Simulation summary

CuGa4Ir2Sr (space group No. 166) by r²SCAN → R(450 nm) 46 %, R(550 nm) 52 %, R(633 nm) 60 %, R(650 nm) 60 %
NiTa2 (space group No. 69) by r²SCAN → interband part of Im ε(ω) at a photon energy of 0.5 eV 62, interband part of Im ε(ω) at a photon energy of 0.75 eV 56, interband part of Im ε(ω) at a photon energy of 1 eV 44, interband part of Im ε(ω) at a photon energy of 1.25 eV 41, interband part of Im ε(ω) at a photon energy of 1.5 eV 38, interband part of Im ε(ω) at a photon energy of 2 eV 23